Calculated properties

RPBE//r²SCAN+rVV10 gives the reaction Ga(OiPr)3* → Ga vacancy + Ga(OiPr)3(g) at a top Ga atom (originally bonded to 5 F) on GaF3(01-12) at its fivefold site (2.01 nm² cell) (remark: not checked against measurements; a state is an ion pair, not a neutral adsorbed molecule; a state may be metastable) a ΔE_des of the etch product of 0.94 eV.

HSE06-D3(BJ)//r²SCAN+rVV10 gives the reaction Al(dmae)3* → Al(dmae)3(g) (dmae = 2-dimethylaminoethoxide) at the added Al atom (originally bonded to 5 F) on α-AlF3(01-12) + 1 AlF3 (in-plane supercell area: 1.92 nm2) (remark: not checked against measurements) a ΔE_des of the etch product of 4.68 eV.

rev-vdW-DF2//r²SCAN+rVV10 predicts that the reaction Ni(CO)* → Ni(CO)(g) at the added Ni atom (originally bonded to 3 Ni) on Ni(111) with an adatom (1.30 nm² cell) (remark: not checked against measurements) has a ΔE_des of the etch product of 2.87 eV.

HSE06-D3(BJ)//r²SCAN+rVV10 predicts that the reaction Mg(SCH3)2* → Mg vacancy + Mg(SCH3)2(g) at a top Mg atom (originally bonded to 5 Cl) on MgCl2(10-14) (1.56 nm² cell) (remark: not checked against measurements) has a ΔE_des of the etch product of 4.15 eV.

RPBE//r²SCAN+rVV10 predicts that the reaction YI3* → Y vacancy + YI3(g) at a top Y atom (originally bonded to 3 O and 3 F) on F-terminated bixbyite Y2O3(111) (3.1 F nm⁻²) (in-plane supercell area: 1.94 nm2) (remark: not checked against measurements; a state may be metastable) has a ΔE_des of the etch product of 4.97 eV.

RPBE//r²SCAN+rVV10 gives the reaction Hf(tfac)3* + F* → Hf vacancy + HfF(tfac)3(g) (tfac = trifluoroacetylacetonate) at a top Hf atom (originally bonded to 6 F) on (100)-oriented HfF4 surface (in-plane supercell area: 1.52 nm2) (remark: not checked against measurements; a state may be metastable; crowded by its periodic images) a ΔE_des of the etch product of -1.90 eV.

rev-vdW-DF2//r²SCAN+rVV10 gives the reaction Sc(dmae)2* + F* → Sc vacancy + ScF(dmae)2(g) (dmae = 2-dimethylaminoethoxide) at a top Sc atom (originally bonded to 5 F) on fivefold-coordinated site on ScF3(100) (in-plane supercell area: 1.62 nm2) (remark: not checked against measurements; a state may be metastable; includes a rearrangement of the surface; the vacancy's form may be peculiar to r2SCAN+rVV10) a ΔE_des of the etch product of 5.47 eV.

r²SCAN+rVV10 predicts that the reaction GaCl3(THF)* + 3 H* (on O) → Ga vacancy holding 3 H + GaCl3(THF)(g) at a top Ga atom (originally bonded to 3 O) on clean (010)-oriented β-Ga2O3 slab (in-plane supercell area: 1.37 nm2) (remark: not checked against measurements; a state may be metastable; the surface is metastable, as it has a lower form) has a ΔE_des of the etch product of 3.10 eV.